Computed values

crystal	space group	system	functional	remark	result
rutile (TiO₂)	-	osmium incorporated on the titanium sublattice, charge 0, spin 1, about D2h symmetry, nucleus: Ti with 6 O at 1.91 to 2.00 Å, 3.59 Å from the atom with the most spin, mean of 4 alike	r²SCAN on HSE06 geometries	hardly checked against measurements for such a metal; in a test radical the isotropic part was over 25% off the all-electron value	isotropic ⁴⁷Ti hyperfine coupling a -0.68 MHz; axial ⁴⁷Ti hyperfine coupling b (A∥ = a + 2b) -0.35 MHz
Al at the Σ9 (114)[1-10] symmetric tilt grain boundary in bcc W	-	substituting for W, 2.35 solute atoms per nm²	PBEsol + spin-orbit coupling + Landauer transport	the same calculation in r2SCAN missed its lab check on pure metals' clean boundaries; the functionals differ widely on the added resistance; may not be converged	specific resistance added to the clean boundary's 0.040 fΩ m²; specific resistance 1.63 fΩ m²; mean electron reflection probability 56.9 %; Landauer conductance per area 0.3481 ×10¹⁵ S/m²
protolytic elimination of H₂ from SiHI₂OH + H₂O to form SiI₂(OH)₂ in the gas phase	-	-	PBE0-D3(BJ)//ωB97X-D3(BJ)	-	reaction enthalpy at 298 K -89.6 kJ/mol
non-crystalline In–Ga–Zn oxide with [In]:[Ga]:[Zn] = 1:1:4	-	Zn atom (bonded to 4 O; 3.91 Å from the defect) at an O vacancy (charge +2; the missing O was bonded to 1 In and 2 Zn; nearest metals Zn at 1.9 Å, Zn at 2.2 Å, Zn at 2.6 Å, In at 3.0 Å and In at 3.4 Å)	HSE06 on r²SCAN geometries	such values missed their lab check; a learned potential made the glass; the sign means little, as η is near 1	quadrupole coupling C_Q of ⁶⁷Zn -20.3 MHz
plasma-free ALD of Pt onto Pt(111) from (η5-CH3C5H4)Pt(CH3)3 and H₂O₂, dosed in that order	-	doses: 10 Pa for 2 s then 100 Pa for 10 s, with 5 s purges	a mean-field microkinetic model on r²SCAN+rVV10//rev-vdW-DF2 (worse than guessing on published processes)	this model missed its lab check; the model has no sink for the precursor's carbon, so any that stays limits growth; saturation is unsure, as dense layers rebuild the surface; self-limited growth	net Pt growth per cycle (300 °C) 2.3 atoms/nm²; net Pt growth per cycle (400 °C) 2.4 atoms/nm²
hexagonal WC	P6̄m2, No. 187	randomly distributed substitutional Ta on W sites, 24% of W sites, equivalent to 11.8 per 100 total lattice sites	r²SCAN on PBEsol geometries	-	rough share of the projected density of states at the Fermi level (on W) 57 %; rough share of the projected density of states at the Fermi level (on C) 14 %; rough share of the projected density of states at the Fermi level (on Ta) 29 %
a 2-atom W cluster on bare InP(110)	-	lowest form found, including any reaction with the surface	DFT (PBEsol)	the same calculation in r2SCAN+rVV10 missed its lab check; an atom lies within the surface; the lowest form lies wholly beneath the top layer; it reacts with the surface, and a lower structure may well be missing	binding energy per atom against isolated adatoms (positive if bound) 0.59 eV; energy per atom relative to the bulk metal 2.01 eV
Ge-substituted anatase TiO₂ (I41/amd) ([Ge] = 1.8×10²¹ cm⁻³, 6.25% of Ti sites)	-	periodic charge-neutral doping, pristine r2SCAN lattice constants, SOC not included	LAK on r²SCAN geometries	not checked against measurements	dopant scattering potential for electrons (rms matrix element times cell volume, between states 0.66 Å⁻¹ apart and 0.12 eV from the band edge) 38 eV Å³
β-Si₃N₄(0001) with NH₂ and NH coverages of 6.0 and 6.0 nm⁻²	-	band of the scissor of NH2 bonded to Hf and Si (3 modes per cell) at the reacting site before the step N-H* + N-HfCl3* → (N)2HfCl2* + HCl (earlier: HfCl4 binds at N-H and loses Cl as HCl), cell area 1.5 nm²	DFT (PBEsol)	such values missed their lab check in r2SCAN+rVV10	harmonic wavenumber (intensity-weighted mean) 1491 cm-1
anion-doped polar o-HfO₂ with 1.56% of the anion sites occupied by C and 1.56% of the O sites vacant as charge compensation	-	mechanically free, Hf₃₂CO₆₂ cell, monodomain, long axis as 1, polarization as 3, sign of P taken from the fluorite reference	r2SCAN meta-GGA	not checked against measurements	piezoelectric constant d33 -0.9 pm/V; piezoelectric constant d31 -3.7 pm/V; piezoelectric constant d32 -1.4 pm/V; piezoelectric constant d15 -2.7 pm/V; piezoelectric constant d24 7.8 pm/V; piezoelectric constant d33,f of a clamped film (along c) -2.33 pm/V
bare Mo(110)	-	band of the antisymmetric C-H stretch of CH3 bonded to Mo and Si (2 modes per cell) at the reacting site after the step SiHMe3 → SiMe3* + H*, 1.1 nm² cell	r²SCAN+rVV10	not checked against measurements; the product may have lower forms	infrared intensity (per cell, field normal to the surface) 0.0 km/mol
individual tungsten atom adsorbed on the (111) surface of rhodium under an equibiaxial compressive strain of 3%	-	-	r²SCAN+rVV10	not checked against measurements; the slab's magnetism may be an artefact	hopping diffusion barrier in the easiest direction 0.348 eV
reactant complex of the gas-phase ligand exchange NbH3Cp2 + AlH3 → NbH4Cp + AlH2Cp	-	S = 0	ωB97X-D3(BJ)	-	entropy at 298 K and 1 bar relative to the separated reactants -148.7 J/(mol K); Nb-Al distance (additional bond between the two reactants) 3.23 Å; Nb-Al Mayer bond order (additional bond between the two reactants) 0.30; H-Al distance (additional bond between the two reactants) 1.77 Å; H-Al Mayer bond order (additional bond between the two reactants) 0.31; total Hirshfeld charge on the first reactant's atoms 0.33 e
reaction ZrHCpCl2* → ZrCpCl2* + H* on Al-terminated D023-ZrAl3(110)	-	-	rev-vdW-DF2	-	Zr-H distance in the transition state (breaking bond) 2.73 Å; magnitude of the transition state's imaginary frequency (rigid slab) 358 cm-1; net Bader charge on the adsorbate in the transition state -1.28 e; zero-point correction to the forward barrier -0.08 eV
wurtzite AlN	P63mc	Hf on Al's site next to a vacancy of N, charge -1, spin 1/2, about C1 symmetry, nucleus: Al with 4 N at 1.87 to 1.90 Å, 5.3 Å from the atom with the most spin	HSE06 hybrid DFT	-	quadrupole coupling eQVzz/h of ²⁷Al -2.43 MHz; field-gradient asymmetry η 0.84; net spin on the atom (in its Voronoi cell) 0.010 electrons; net s spin on the atom (in its PAW sphere) 0.003 electrons; net p spin on the atom (in its PAW sphere) 0.004 electrons; net d spin on the atom (in its PAW sphere) 0.001 electrons
Re_2 cluster on monolayer MoTe₂	-	-	r²SCAN+rVV10	this method missed its lab check; reactions weren't searched for, so a lower one may exist	energy of a form that breaks surface bonds, relative to the lowest intact form -5.95 eV
FE PbZr₀.₅Ti₀.₅O₃ (tetragonal, P4mm, (001) orientation) contacted on both sides by VN(001) electrodes shorted together	-	17 cation planes thick, ending in PbO, ordered alloy, rock-salt VN strained to fit the film, abrupt single-domain model	r²SCAN+rVV10	not checked against measurements	out-of-plane strain in the film's middle (relative to the bulk at the same in-plane lattice) 0.4 %; mean out-of-plane polar cation-anion offset in the bulk 0.42 Å
HfF₄(100)	-	reaction Hf(dmae)* + F* + Hdmae(g) → Hf(dmae)2* + HF(g) (dmae = 2-dimethylaminoethoxide) at a top Hf atom (originally bonded to 6 F), 1.52 nm² surface cell	RPBE//r²SCAN+rVV10	not checked against measurements; a state may be metastable	reaction energy of the ligand's uptake 1.17 eV
amorphous Ga-Zn-O with Ga:Zn = 1:1	-	Ga atom (bonded to 4 O; 3.85 Å from the defect) at an O vacancy holding two H (charge +2; as one H on metal and a hydroxyl; the missing O was bonded to 2 Ga and 1 Zn; nearest metals Ga at 1.7 Å, Ga at 1.9 Å, Zn at 2.3 Å, Zn at 2.7 Å and Ga at 3.4 Å)	LAK on r²SCAN geometries	such values missed their lab check; a learned potential made the glass; the sign means little, as η is near 1	quadrupole coupling C_Q of ⁷¹Ga -22.3 MHz
amorphous In-Zn-O with In:Zn = 1:5	-	O atom (bonded to 1 In and 3 Zn; 3.59 Å from the defect) at an O vacancy holding one H (charge +1; as H on metal; the missing O was bonded to 4 Zn; nearest metals Zn at 1.9 Å, Zn at 2.0 Å, Zn at 2.1 Å, Zn at 3.1 Å and Zn at 3.1 Å)	r2SCAN meta-GGA	such values missed their lab check; a learned potential made the glass; the sign means little, as η is near 1	quadrupole coupling C_Q of ¹⁷O -2.01 MHz; field-gradient asymmetry η 0.93
single interstitial K atom in a-Ta₇₅Si₂₅	-	inserted into the largest voids, then relaxed, average over sites	RPBE on r²SCAN geometries	the same calculation in r2SCAN missed its lab check; a learned potential made the glass; single hops understate the barrier to diffusion	barrier of the easiest single hop 1.64 eV; solution energy at the easiest hop's saddle (against bulk K) 8.02 eV
amorphous In-Ga-Zn oxide (In:Ga:Zn = 3:2:1)	-	O atom (of a hydroxyl; neighbours Ga at 2.05 Å (which has 6 O), In at 2.26 Å (5 O), In at 2.54 Å (5 O); H at 0.984 Å; 0.98 Å from the defect) at interstitial H (charge +1; as a hydroxyl; nearest metals Ga at 2.4 Å, In at 2.6 Å, Zn at 2.6 Å, Ga at 2.8 Å and In at 3.1 Å), 1 eV broadening, energy scale calibrated to ZnO's measured peak	r²SCAN with half a core hole	not checked against measurements; a learned potential made the glass	peak cross-section of the O K-edge absorption (the only peak) 1.53 Mb
hydroxylated m-ZrO₂(1̄11) at a bridging OH coverage of 4.5 nm⁻²	-	surface Zr atom (bonded to 6 O, and to F of the adsorbate; 1.5 Å below the adsorbate-free surface's top heavy atom) beside intact adsorbed ClF3, adsorbed at an areal density of 0.75/nm²	HSE06 ΔSCF on r²SCAN+rVV10 geometries	its lab check passed, but had no case like this; at best metastable, as a reacted form is lower; less sure for a transition metal in a compound	core-level Zr 3d5/2 binding-energy shift (relative to the substrate's own line) -0.05 eV
H interstitial in amorphous In-Ga-Zn-O (In:Ga:Zn = 4:1:1)	-	-	HSE06 + transition-state theory with r²SCAN prefactors	a learned potential made the glass; the activation energy is too high, to judge by measurements	standard deviation over samples of the activation energy of the defect's diffusivity (charge +1, 100 to 400 °C) 0.25 eV
monolayer SnSe2 on a polar monolayer of α-In2Se3-type Ga2Se3	-	1×1 on 1×1 cells, the polar layer strained to fit, as the polar layer's dipole switches from away from SnSe2 to toward it	HSE06-D3(BJ) on r²SCAN+rVV10 geometries	not checked against measurements	change in the electrostatic potential step (vacuum above minus below) 2.549 V
O vacancy near the interface of SiO₂ on Si₀.₇₅Ge₀.₂₅(110) strained to Si	-	2-coordinated site (all Si) in amorphous SiO₂, 4.3 Å away from interface 1	HSE06 hybrid DFT	one site in one model; one charge is only metastable; this method missed its lab check; includes rebonding	mass-weighted displacement ΔQ between the charge states (+1/0) 13.8 amu^½ Å
gaseous SiF3(SH)	-	name: trifluoro(sulfanyl)silane	binary-encounter-Bethe (BEB) theory on G0W0 levels//ωB97X-D3(BJ)	not checked against measurements	total electron-impact ionization cross section at 12 eV 0.0945 Å²; total electron-impact ionization cross section at 15 eV 0.577 Å²; total electron-impact ionization cross section at 20 eV 2.04 Å²; total electron-impact ionization cross section at 30 eV 5.01 Å²; total electron-impact ionization cross section at 50 eV 7.87 Å²; total electron-impact ionization cross section at 70 eV 8.85 Å²
trigonal Al₃Ni₂	P3̄m1, No. 164	added Si atom, Al-site kick-out, with the displaced Al kept in the cell	r2SCAN meta-GGA	-	distance from the Si defect atom to the nearest Al site of the perfect lattice 0.27 Å
reaction Cu(dmap)2(g) + 3 AlH(CH3)2(g) → CuAl(s) + 2 Al(CH3)3(g) + 2 Hdmap(g) + 1/2 H2(g)	-	Hdmap: 1-dimethylamino-2-propanol, dmap: 1-dimethylamino-2-propoxide	ωB97M-V with measured sublimation enthalpies and rev-vdW-DF2's formation energy of the solid	this method missed its lab check	reaction enthalpy at 298 K -2.89 eV
α-cristobalite SiO2(101) with 4.9 single silanols per nm²	-	surface O atom (bonded to Si, and to Sc of the adsorbate; 0.4 Å below the adsorbate-free surface's top heavy atom) beside the adsorbed product of the step O-Sc(C5H5)2* + O3 → O-Sc(C5H5)(C5H5O3)* (earlier: ScCp3 binds at O-H and loses Cp as CpH), coverage 0.61 per nm²	HSE06 ΔSCF on r²SCAN+rVV10 geometries	its lab check passed, but had no case like this; the product may have lower forms	core-level O 1s binding energy (from the vacuum level of the adsorbate-free surface, calibrated to one measured line) 535.96 eV; core-level O 1s binding-energy shift (relative to the substrate's own line) -1.99 eV
the gas-phase oxidative addition IrCp(CO) + GeH4 → IrH(GeH3)Cp(CO)	-	-	ωB97X-D3(BJ)	-	Hirshfeld charge on the Ir in the product 0.05 e
an N vacancy near the interface of Si3N4 on the polar faces of GaN	-	3.7 Å into the amorphous Si3N4 from interface 2, the N face, (000-1), of GaN against Si3N4, at a site bonded to 3 Si	HSE06 hybrid DFT	one site in one model; includes a wider rearrangement of the stack; not converged with the cell's size; this method missed its lab check	transition level above valence band of GaN (+3/+2) 1.09 eV; transition level below conduction band of GaN (+3/+2) 2.12 eV; transition level above valence band of amorphous Si3N4 (+3/+2) 0.70 eV; transition level below conduction band of amorphous Si3N4 (+3/+2) 3.74 eV; transition level above valence band of GaN (+2/+1) 1.11 eV; transition level below conduction band of GaN (+2/+1) 2.10 eV